DFT results

r²SCAN with HSE06 band edges run on NaAlSiO4 [Pca21], Si on Al's site, site 4a at 0.03 0.94 0.75, in the growth that favours it most (remark: further charges may be stable) finished: formation energy in the +1 charge state with the Fermi level at the valence band maximum = -4.19 eV, formation energy in the -1 charge state with the Fermi level at the valence band maximum = 8.13 eV
r²SCAN with HSE06 band edges run on CaBi₆V₄O₂₀ [P1̄, No. 2], point defect Bi_{Ca}, growth conditions giving the lowest defect formation energy (remark: further charges may be stable) finished: formation energy in the +1 charge state with the Fermi level at the valence band maximum = -2.81 eV, formation energy in the 0 charge state with the Fermi level at the valence band maximum = 0.21 eV
r²SCAN with HSE06 band edges run on Cu2HfTe2Se [C2/m], Er on Cu's site, site 4i at 0.05 0 0.16, in the growth that favours it most (remark: further charges may be stable) finished: formation energy in the +2 charge state with the Fermi level at the valence band maximum = 1.35 eV
r²SCAN with HSE06 band edges run on Zn₂Te₃O₈ [C2/c, No. 15], point defect Va_{Zn}, growth conditions giving the lowest defect formation energy (remark: further charges may be stable) finished: formation energy in the +2 charge state with the Fermi level at the valence band maximum = 1.66 eV, formation energy in the +1 charge state with the Fermi level at the valence band maximum = 2.66 eV, formation energy in the 0 charge state with the Fermi level at the valence band maximum = 3.18 eV, formation energy in the -1 charge state with the Fermi level at the valence band maximum = 4.51 eV, formation energy in the -2 charge state with the Fermi level at the valence band maximum = 6.06 eV
r²SCAN+rVV10 with HSE06 band edges run on GaAl₂Sb₃ [Cc, No. 9], point defect Si_{Ga}, growth conditions giving the lowest defect formation energy finished: formation energy in the +1 charge state with the Fermi level at the valence band maximum = 0.16 eV, formation energy in the 0 charge state with the Fermi level at the valence band maximum = 1.64 eV, formation energy in the -1 charge state with the Fermi level at the valence band maximum = 2.85 eV
r²SCAN with HSE06 band edges run on Mg4P6N12S [I-43m], O on N's site, in the growth that favours it most finished: formation energy in the +1 charge state with the Fermi level at the valence band maximum = -1.80 eV, formation energy in the 0 charge state with the Fermi level at the valence band maximum = 2.73 eV, formation energy in the -1 charge state with the Fermi level at the valence band maximum = 6.34 eV
r²SCAN with HSE06 band edges run on dicopper sulfide [P4₃2₁2, No. 96], point defect Li_{Cu}, growth conditions giving the lowest defect formation energy finished: formation energy in the 0 charge state with the Fermi level at the valence band maximum = 0.33 eV
r²SCAN with HSE06 band edges run on Cu2CdSnS4 [Pmn21], Li on Cd's site, in the growth that favours it most finished: formation energy in the 0 charge state with the Fermi level at the valence band maximum = 0.78 eV, formation energy in the -1 charge state with the Fermi level at the valence band maximum = 0.85 eV
r²SCAN with HSE06 band edges run on Cu2InGaS4 [I-4], In on Cu's site, site 2c at 0 0.5 0.25, in the growth that favours it most finished: formation energy in the +2 charge state with the Fermi level at the valence band maximum = -0.67 eV, formation energy in the 0 charge state with the Fermi level at the valence band maximum = 1.93 eV, formation energy in the -1 charge state with the Fermi level at the valence band maximum = 4.04 eV, formation energy in the -2 charge state with the Fermi level at the valence band maximum = 6.05 eV
r²SCAN+rVV10 with HSE06 band edges run on Ba4TiSb4 [P42/nmc], interstitial Sb, in the growth that favours it most (remark: further charges may be stable) finished: formation energy in the +3 charge state with the Fermi level at the valence band maximum = 0.90 eV, formation energy in the +2 charge state with the Fermi level at the valence band maximum = 0.96 eV, formation energy in the +1 charge state with the Fermi level at the valence band maximum = 1.04 eV, formation energy in the 0 charge state with the Fermi level at the valence band maximum = 1.58 eV, formation energy in the -1 charge state with the Fermi level at the valence band maximum = 2.37 eV
r²SCAN+rVV10 with HSE06 band edges run on wurtz-kesterite Ag₂CdSnS₄, point defect Va_{Ag}, 2a site (0.26, 0.33, 0.75), most favorable growth conditions for the defect finished: formation energy in the +1 charge state with the Fermi level at the valence band maximum = 1.56 eV, formation energy in the 0 charge state with the Fermi level at the valence band maximum = 1.36 eV, formation energy in the -1 charge state with the Fermi level at the valence band maximum = 1.46 eV
r²SCAN with HSE06 band edges run on CuGaSeS [I2₁2₁2₁, No. 24], point defect F_{Se}, growth conditions giving the lowest defect formation energy finished: formation energy in the +1 charge state with the Fermi level at the valence band maximum = 0.70 eV, formation energy in the 0 charge state with the Fermi level at the valence band maximum = 2.00 eV, formation energy in the -1 charge state with the Fermi level at the valence band maximum = 2.85 eV
r²SCAN with HSE06 band edges run on zinc monoxide [F4̄3m, No. 216], point defect F_{O}, growth conditions giving the lowest defect formation energy (remark: further charges may be stable) finished: formation energy in the +1 charge state with the Fermi level at the valence band maximum = -2.01 eV, formation energy in the 0 charge state with the Fermi level at the valence band maximum = 0.36 eV
r²SCAN+rVV10 with HSE06 band edges run on diarsenic triselenide [Pnma, No. 62], point defect Al_{As}, Wyckoff position 4c at (0.37, 0.25, 0.96), growth conditions giving the defect its lowest formation energy (remark: further charges may be stable; The perfect crystal gains by a distortion that a defect or a carrier set off in another calculation, so it is probably unstable at 0 K, and these numbers are for the undistorted form) finished: formation energy in the 0 charge state with the Fermi level at the valence band maximum = 0.48 eV, formation energy in the -2 charge state with the Fermi level at the valence band maximum = 2.76 eV
r²SCAN+rVV10 with HSE06 band edges run on ordered InAs₀.₅P₀.₅ [P4̄m2, No. 115], point defect O_{As}, growth conditions giving the lowest defect formation energy finished: formation energy in the +1 charge state with the Fermi level at the valence band maximum = 1.01 eV, formation energy in the 0 charge state with the Fermi level at the valence band maximum = 1.84 eV, formation energy in the -1 charge state with the Fermi level at the valence band maximum = 2.96 eV
r²SCAN+rVV10 with HSE06 band edges run on C₆H₂PO₂F₅ [P2₁, No. 4], point defect Va_{H}, 2a site (0.47, 0.0, 0.89), most favorable growth conditions for the defect finished: formation energy in the +1 charge state with the Fermi level at the valence band maximum = -0.75 eV, formation energy in the 0 charge state with the Fermi level at the valence band maximum = 0.98 eV, formation energy in the -1 charge state with the Fermi level at the valence band maximum = 3.70 eV